r²SCAN+rVV10 predicts that the (10-11) face of Cr2Mn (P-3m1) (t_film = 9.9 Å) has a density of electronic states g(E) within roughly 0.2 eV on either side of the Fermi level of 1.230 states/eV per atom.